DFT results

The reaction HfCp(NMe2)3 → Hf(C5H5)(NMe2)2* + NMe2* (HfCp(NMe2)3 = (cyclopentadienyl)tris(dimethylamido)hafnium) at a full inhibitor layer of HCOOH (bound by HCOOH → CHO2* + ½ H2; 7.6 per nm²), less one molecule per cell, on bare Ru(0001) (1.57 nm² cell) was studied in r2SCAN+rVV10 (remark: not checked against measurements; an unconfirmed saddle; the inhibitors move aside, over an unknown barrier), where its transition-state energy referenced to the reactants at infinite separation equals 0.96 eV, its energy barrier with respect to the adsorbed state equals 2.05 eV and its TS energy on the inhibited surface relative to that on the uninhibited surface, each at its best site equals 3.44 eV.
Within optB88-vdW//r2SCAN+rVV10, the reaction Hf(NMe2)4 → Hf(NMe2)3* + NMe2* (Hf(NMe2)4 = tetrakis(dimethylamido)hafnium) at a full inhibitor layer of 1,3-dimethylimidazol-2-ylidene (bound by IMe → C5H7N2* + ½ H2; 3.4 per nm²) on W(110) (clean surface) (1.48 nm² of surface per supercell) (remark: not checked against measurements) is found to have a transition-state energy referenced to the reactants at infinite separation of 1.95 eV, an energy barrier with respect to the adsorbed state of 2.83 eV, a TS energy on the inhibited surface relative to that on the uninhibited surface, each at its best site of 4.92 eV and a reaction energy from the separated reactants to the adsorbed products of 1.54 eV.
The reaction [C5H7O2]* + Ru(EtCp)(dmpd) → dmpd* + [C5H7O2]Ru(EtCp) (Ru(EtCp)(dmpd) = (2,4-dimethylpentadienyl)(ethylcyclopentadienyl)ruthenium) at a full inhibitor layer of acetylacetone (enol) (bound by Hacac + NH2* → C5H7O2* + NH3; 3.4 per nm²), less one molecule per cell, on amorphous Si3N4 with 4.3 NH2 and 4.3 NH per nm² (1.16 nm² cell) was studied in HSE06-D3(BJ)//r2SCAN+rVV10 (remark: not checked against measurements; from a constrained structure, not a true saddle; its edge-sharing tetrahedra may be unusually reactive; one patch of a glass that a learned potential made; the slab has a lower form), where its transition-state energy referenced to the reactants at infinite separation equals 6.46 eV.
Within HSE06-D3(BJ)//r2SCAN+rVV10, the reaction O-H* + CoCp2 → O-Co(C5H5)* + CpH (CoCp2 = bis(cyclopentadienyl)cobalt) at a full inhibitor layer of acetic acid (bound by AcOH + OH* → C2H3O2* + H2O; 0.7 per nm²) on SiOCH model surface of methylated a-SiO<sub>2</sub> (2.8 Si-CH<sub>3</sub>/nm², 1.4 OH/nm²) (1.45 nm² of surface per supercell) (remark: not checked against measurements; from a constrained structure, not a true saddle; one patch of a glass that a learned potential made; the slab may have a lower form; the true top may be higher) is found to have a transition-state energy referenced to the reactants at infinite separation of 0.99 eV, an energy barrier with respect to the adsorbed state of 1.62 eV and a TS energy on the inhibited surface relative to that on the uninhibited surface, each at its best site of 0.64 eV.